First-principles data

Compound; Case; Method; Remark; Result
elementary step CNH2* + * → NH2* + C* on Mo(110); -; harmonic transition-state theory on r2SCAN+rVV10//rev-vdW-DF2; the same calculation in rev-vdW-DF2 missed its lab check on barriers; "200 °C forward rate constant, log10(k/s⁻¹) 2.4; 300 °C forward rate constant, log10(k/s⁻¹) 4.3; 400 °C forward rate constant, log10(k/s⁻¹) 5.7; log10(k_rev/s⁻¹) at 300 °C, per site at unit coverages -4.1"
the reaction Ru(chd)(CO)3* → Ru(cyclo[CH2CHCHCHCHCH])(CO)3* + H* on Ru(0001) precovered with 1.3 chd per nm²; 1.59 nm² cell, chd: 1,3-cyclohexadiene; harmonic transition-state theory on RPBE//rev-vdW-DF2; "the search may have missed a lower arrangement of the layer; may be too fast, as any rise to the separated fragments isn't counted"; "200 °C forward rate constant, log10(k/s⁻¹) 6.6; 300 °C forward rate constant, log10(k/s⁻¹) 8.0; 400 °C forward rate constant, log10(k/s⁻¹) 9.0; base-10 logarithm of the reaction probability per incident gas molecule at 300 °C, if not blocked by the layer -5.5"